Simulation summary

Crystal & Space group & System & Theory & Result \\
\hline
Zn2Pd2La & Fmmm & - & HSE & DOS near E_F (about ±0.4 eV) 0.405 states/eV per atom \\
Pt9CrTi2 & P4/mmm & - & r2SCAN+rVV10 & DOS near E_F (about ±0.4 eV) 0.637 states/eV per atom; DOS spin polarization near E_F 36.48 %; maximum site-projected spin moment 3.481 μB \\
Ta3Si5C8 & P3m1 & substitutional nitrogen on the carbon site (NC) (site 3 of 8), dopant: N, 3.12% & r2SCAN-L & DOS near E_F (about ±0.4 eV) 0.293 states/eV per atom \\
AlTi3C2 MAX phase & - & substitutional iron on the aluminum site (FeAl), sublattice concentration 1/8 & GGA-PBEsol & DOS near E_F (about ±0.4 eV) 0.405 states/eV per atom; DOS spin polarization near E_F -5.70 %; net spin magnetization integrated over the cell 2.288 μB; maximum site-projected spin moment 2.635 μB \\